First-principles data

compound	space group	case	functional	remark	result
Ca4GaP	P4/mmm, tetragonal	-	HSE12	-	elastic stiffness coefficient c33 83.16 GPa; elastic stiffness coefficient c44 16.12 GPa; VRH Poisson's ratio 0.232
Hg2Zn3Te5	Cm	(010) surface, 8.8 Å film	PBEsol	-	surface energy per unit area 0.25 J m-2
MgCdSSe	Cm, monoclinic	point defect O_{i}×, 36-atom supercell, referenced to the pure elements	LAK	doubtful: it includes the strain energy of another functional's geometry	ΔEf -0.83 eV
HfZrAsP	P-3m1, trigonal	point defect Ti_{Hf}, 1-in-8 replacement	PBEsol	-	substitution energy 0.31 eV
CrAu8Ag2	P-1, triclinic	(100) surface, t_film = 9.8 Å	HSE06	not the ground state	density of states within about 0.2 eV of the Fermi energy 0.280 states/eV per atom; spin polarisation near the Fermi level -3.68 %; maximum site-projected spin moment 4.064 μ_B
Mn4Ga4Al3In	Imm2, orthorhombic	-	MACE-MPA-0 (machine-learned potential)	-	transverse elastic wave velocity in the polycrystal 3.043 km/s; ΘD (elastic) 389.8 K
RbK3Na2As2	P3m1	neutral H interstitial, 32-atom cell	r2SCAN+D4	doubtful: the moment doesn't fit the electron count, so bands are partly filled on this k-mesh	cell spin magnetic moment 0.514 μ_B; maximum site-projected spin moment 0.087 μ_B
VRu3	Cmcm, orthorhombic	-	PBEsol	-	lattice constant a 5.394 Å; unit-cell parameter b 9.319 Å; cell parameter along the c axis 4.213 Å; crystal density 11.11 g/cm^3; mean distance to the closest neighbouring atom 2.603 Å; mean V–neighbor distance (12 nearest neighbors) 2.649 Å
AuInBi	P3m1, trigonal	point defect Au_{Bi}× (next to 4 Au, 3 Bi and 3 In), supercell size: 36 atoms	r2SCAN	-	average outward displacement of the defect's nearest neighbors -0.048 Å; largest displacement of a host atom 0.183 Å
Y2VO5	C2/c, monoclinic	point defect Sb_{V}, 1-in-4 replacement	AM05	doubtful: it includes the strain energy of another functional's geometry	substitution energy 3.44 eV
Sn3Ge4Si5	Cm, monoclinic	point defect V_{Sn}× (next to 2 Ge and 2 Si), 24-atom supercell, referenced to the pure elements	PBEsol	-	ΔEf 1.36 eV
InSe3	P1, triclinic	sheet, 2 monolayers	HISS	-	calculated minimum direct band gap 1.999 eV